DFT results

According to DFT-r2SCAN, interstitial C at the 90° Shockley partial in silicon [Fd-3m, #227] (Burgers vector 1/6⟨112⟩, line along ⟨110⟩, glide plane (111), core structure: glide set, with the double-period reconstruction, one defect per 15.4 Å of line) has a distance between C and its closest neighboring atom at the core, charge 0 of 1.77 Å, a Löwdin charge on C at the dislocation core in charge state 0 of -0.99 e, a distance of the lowest-energy site from the dislocation core centre, charge state 0 of 1.0 Å and an excess Voronoi volume, in the undecorated dislocation core, of the lowest-energy site for defect charge 0 of 2.0 %.